Calculated properties

formula; system; method; remark; transition level above valence band of In0.5Ga0.5As (0/-1) [eV]
a Ga dangling bond (backed by two As and one O) with added O near the interface of Al2O3 on cation-terminated In0.5Ga0.5As(001); 0.4 Å into the In0.5Ga0.5As from interface 1, the upper cation-terminated (001) face of In0.5Ga0.5As against Al2O3; HSE; "one site in one model; one charge is only metastable; a lower structure may be missing; the passivant also bonds to other atoms; includes a wider rearrangement of the stack; this method missed its lab check"; -0.18